DFT results

formula	space group	system	functional	remark	result
LiNbNCl	P-6m2	+2.4% biaxial strain in the (0001) plane, other dimensions held	PBE+D3(BJ)	-	mean density of states in a window of roughly ±0.2 eV centred on E<sub>F</sub> 0.557 states/eV per atom; strain energy 15.43 meV atom⁻¹; average in-plane stress (σ<sub>xx</sub> + σ<sub>yy</sub>)/2 (tensile > 0) 7.716 GPa
ordered Ge<sub>0.25</sub>Si<sub>0.75</sub>O<sub>2</sub>	C2	-	LAK	-	orientationally averaged effective hole mass (harmonic average) 2.454 m0
ordered Hf<sub>0.5</sub>Zr<sub>0.25</sub>Ti<sub>0.25</sub>Se<sub>2</sub>	I-42m	-	GGA-PBEsol	-	crystallographic density D<sub>x</sub> 6.807 g cm⁻³; average nearest-neighbor distance 2.555 Å; a-axis length 6.420 Å; unit-cell parameter c 13.35 Å; mean first-shell distance ⟨R⟩ for the Se site 2.614 Å
BaCuZrO4	I4mm	-	PBE+U	doubtful	mean density of states in a window of roughly ±0.2 eV centred on E<sub>F</sub> 0.094 states/eV per atom